{"formula": "Ta", "sg": "Im-3m", "case": "Re substituting for Ta, 1 in 32", "xc": "r²SCAN+SOC", "remark": "doubtful: it includes the strain energy of another functional's geometry", "energy of substitution [eV]": -1.1}
{"formula": "Y3RhSi3", "sg": "P-1", "case": "Pt substituting for Rh, 1 in 4", "xc": "DFT-PBEsol", "energy of substitution [eV]": -0.3}
{"formula": "wolframite-type ScTaO4", "case": "lutetium on the tantalum site, on 1 of 4 sublattice sites", "xc": "DFT-r2SCAN", "energy of substitution [eV]": 4.4}
{"formula": "Ag3SbTe4", "sg": "#12", "case": "arsenic on the tellurium site (next to 4 Ag and 2 Sb), on 1 of 12 sublattice sites", "xc": "PET-MAD-S 1.6 (machine-learned potential)", "energy of substitution [eV]": 0.6}
{"formula": "Mg2Cu3Ga", "sg": "P63/mmc", "case": "Sn substituting for Ga, 1 in 6", "xc": "MACE-MPA-0 (machine-learned potential)", "energy of substitution [eV]": 0.5}
{"formula": "Ga3Al4P2As5", "sg": "I-4m2", "case": "Si substituting for Al (next to 2 As and 2 P), 1 in 8", "xc": "DFT-r2SCAN", "energy of substitution [eV]": 2.1}
{"formula": "TiV2Ir", "sg": "#216", "case": "niobium on the vanadium site (next to 4 Ti and 4 V), on 1 of 16 sublattice sites", "xc": "DFT-HSE06", "energy of substitution [eV]": 0.3}
{"formula": "La3Pd2Si2N3", "sg": "#139", "case": "aluminum on the silicon site, on 1 of 10 sublattice sites", "xc": "DFT-PBEsol", "energy of substitution [eV]": 0.4}
{"formula": "YSeO3F", "sg": "#14", "case": "gallium on the selenium site, on 1 of 4 sublattice sites", "xc": "DFT-HSE06", "energy of substitution [eV]": 0.9}
{"formula": "HfSi2", "sg": "#15", "case": "silver on the hafnium site, on 1 of 10 sublattice sites", "xc": "DFT-r2SCAN", "energy of substitution [eV]": 4.2}
{"formula": "orthorhombic BaTiO3", "case": "sulfur on the oxygen site (next to 2 Ti), on 1 of 24 sublattice sites", "xc": "DFT-HSE06", "energy of substitution [eV]": 3.8}
{"formula": "TlSnCl3", "sg": "#161", "case": "sulfur on the chlorine site, on 1 of 18 sublattice sites", "xc": "DFT-PBEsol", "energy of substitution [eV]": 1.8}
{"formula": "BaRu2AsP", "sg": "#107", "case": "lead on the arsenic site, on 1 of 5 sublattice sites", "xc": "DFT-HSE06", "energy of substitution [eV]": 2.4}
{"formula": "Fe3PtNi4", "sg": "#139", "case": "gallium on the platinum site, on 1 of 4 sublattice sites", "xc": "DFT (LDA)", "remark": "doubtful: it includes the strain energy of another functional's geometry", "energy of substitution [eV]": -0.5}
{"formula": "CaIrPtSi2", "sg": "#67", "case": "silver on the iridium site, on 1 of 6 sublattice sites", "xc": "DFT (LDA)", "remark": "doubtful: it includes the strain energy of another functional's geometry", "energy of substitution [eV]": 1.9}
{"formula": "ZrTiSe3Te", "sg": "Pm", "case": "As substituting for Te (next to 2 Ti and 1 Zr), 1 in 4", "xc": "r²SCAN+D3(BJ)", "energy of substitution [eV]": 1.0}
{"formula": "Cu2ZnSnS4", "sg": "#121", "case": "chromium on the zinc site, on 1 of 5 sublattice sites", "xc": "DFT-r2SCAN", "energy of substitution [eV]": 0.7}
{"formula": "LaSc3Al8", "sg": "#8", "case": "magnesium on the scandium site (next to 12 Al, 3 La and 1 Sc), on 1 of 9 sublattice sites", "xc": "PET-OMat-S (machine-learned potential)", "energy of substitution [eV]": 1.0}
{"formula": "gurimite (Ba3V2O8)", "case": "rhodium on the vanadium site, on 1 of 4 sublattice sites", "xc": "r²SCAN+rVV10", "remark": "doubtful: it includes the strain energy of another functional's geometry", "energy of substitution [eV]": 9.1}
{"formula": "Nb5WC3N3", "sg": "P3m1", "case": "B substituting for N (site 2 of 3), 1 in 12", "xc": "DFT-PBEsol", "energy of substitution [eV]": 2.3}
{"formula": "Zn2SnSiP4", "sg": "#82", "case": "lead on the silicon site, on 1 of 5 sublattice sites", "xc": "DFT-r2SCAN", "energy of substitution [eV]": 1.4}
{"formula": "Ba6Ni5O15", "sg": "#155", "case": "selenium on the nickel site (site 2 of 3), on 1 of 5 sublattice sites", "xc": "DFT-r2SCAN", "remark": "doubtful", "energy of substitution [eV]": 0.6}
{"formula": "Ge3N4", "sg": "P31c", "case": "Li substituting for Ge (site 1 of 2), 1 in 12", "xc": "GAM", "remark": "doubtful: it includes the strain energy of another functional's geometry", "energy of substitution [eV]": 4.6}
{"formula": "Mg3HgSe4", "sg": "Pmn21", "case": "Bi substituting for Hg, 1 in 4", "xc": "vdW-DF-cx", "remark": "doubtful: it includes the strain energy of another functional's geometry", "energy of substitution [eV]": 1.4}